First-principles data

| compound | symmetry | system | functional | remark | result |
|---|---|---|---|---|---|
| CsAgCoF4 | P21/c | - | PBE+U | - | average volume per atom 22.3 Å³ per atom |
| LuLaCrGa₆ | F4̄3m, #216 | - | r2SCAN | doubtful: it includes the strain energy of another functional's geometry | E_form -0.50 eV atom⁻¹ |
| Y₂ScInN₄ | P4mm, #99 | - | r2SCAN | - | lowest ω_opt(Γ) (< 0 if imaginary) 96.15 1/cm |
| WMoSe₃Te | P3m1, #156 | -2.25% uniaxial strain along [11-20], other dimensions held | rev-vdW-DF2 | - | calculated direct gap Eg,dir 1.031 eV |